Compound; Case; Theory; Result
the gas-phase protolysis Ta(CH3)(OH)2Cl2 + H2O → Ta(OH)3Cl2 + CH4; -; ωB97X-D3(BJ); "Ta-O distance (new bond, first product) 1.85 angstrom; MBO(Ta–O) for the new bond in the first product 1.20; net atomic charge of Ta in the first product by Hirshfeld partitioning 0.80 e; d(H–C) of the new bond in the second product 1.10 angstrom; Mayer bond order of the new H-C bond in the second product 1.00"
protonolysis reaction TaCl5(g) + CH3CH2OH(g) → Ta(CH3CH2O)Cl4(g) + HCl(g); -; ωB97X-D3(BJ); "Ta-O distance (new bond, first product) 1.82 angstrom; MBO(Ta–O) for the new bond in the first product 1.31; net atomic charge of Ta in the first product by Hirshfeld partitioning 0.67 e; d(H–Cl) of the new bond in the second product 1.28 angstrom; Mayer bond order of the new H-Cl bond in the second product 0.99"
gas-phase reaction Ta(N(CH3)2)5 + SiH3OH → Ta(N(CH3)2)4(OSiH3) + HN(CH3)2; "second reactant: a molecular model of a lone silanol, in its smallest model; surface modeled: silica"; ωB97X-D3(BJ); "Ta-O distance (new bond, first product) 2.01 angstrom; MBO(Ta–O) for the new bond in the first product 0.80; net atomic charge of Ta in the first product by Hirshfeld partitioning 0.76 e; d(H–N) of the new bond in the second product 1.01 angstrom; Mayer bond order of the new H-N bond in the second product 0.98"
Ta(CH3O)4Cl···SiH2ClOCH3 product complex formed by gas-phase ligand exchange between Ta(CH3O)5 and SiH2Cl2; singlet state; ωB97X-D3(BJ); "Ta-O bond length (bond that breaks during the reaction) 2.19 angstrom; bond order (Mayer) of the Ta–O bond broken on going from reactants to products 0.40; Si-Cl bond length (bond that breaks during the reaction) 3.56 angstrom; bond order (Mayer) of the Si–Cl bond broken on going from reactants to products 0.00; r_Ta–Cl (bond formed during the reaction) 2.42 angstrom; Ta–Cl Mayer BO (bond made in the reaction) 0.96"